Calculated properties

## Ba<sub>2</sub>Ni<sub>2</sub>Ir (R-3m, No. 166)
r²SCAN+rVV10, for the best-conducting or the mean polarisation results
remark: above a zero of ε1 at 0.97 eV that is too damped to count
energy of the lowest plasmon for the best-conducting or the mean polarisation: 6.81 eV

## Sc<sub>2</sub>ZrN<sub>3</sub> (Immm, No. 71), spin-orbit: if heavy
r2SCAN results
resistivity at 300 K of a square wire 8 nm wide in r2SCAN, with any correction for spin-orbit coupling: 22.3 μΩ cm

## Ba<sub>4</sub>ScCrW<sub>2</sub>O<sub>12</sub> (R-3m, No. 166), double counting: following, bands: r2scan, kelvin: 600
r²SCAN+DMFT at 600 K results
remark: with mostly assumed scattering
paramagnet's power factor at 600 K by DMFT: 2.6 μW/(cm K²)
paramagnet's electronic thermal conductivity at 600 K by DMFT: 4.7 W/(m K)

## ZnBeTe2 (Pmn21), temperature: 300
Boltzmann equation in PET-MAD, on a structure that the potential relaxed and DFT didn't results
share of the lattice thermal conductivity that is tunnelling between modes at 300 K by the Boltzmann equation in a learned potential: 0.21 %
share of the heat-carrying phonons' scattering that is by four-phonon collisions at 300 K by the Boltzmann equation in a learned potential: 9.1 %
free path beyond which half of the heat is carried at 300 K by the Boltzmann equation in a learned potential: 322.1 nm
lattice thermal conductivity along a at 300 K by the Boltzmann equation in a learned potential: 21.56 W/(m K)
lattice thermal conductivity along b at 300 K by the Boltzmann equation in a learned potential: 19.96 W/(m K)
lattice thermal conductivity along c at 300 K by the Boltzmann equation in a learned potential: 19.86 W/(m K)